formula & space group & theory & result \\
\hline
FeZnCsF₆ & #74 & r2SCAN+U & theoretical density 4.31 g/cm^3; E_compound − E_competing phases -19 meV atom⁻¹ \\
NaCr2O3 & P-3m1 & r2SCAN & theoretical density 4.71 g/cm^3; E_compound − E_competing phases 171 meV atom⁻¹; energy of cohesion 4.79 eV/atom \\